First-principles data

Within ωB97X-D3(BJ), gaseous NiOI (name: iodooxonickel) is found to have a Ni-O distance of 1.644 Å, a Ni-I distance of 2.409 Å and a I-Ni-O angle of 180 degrees.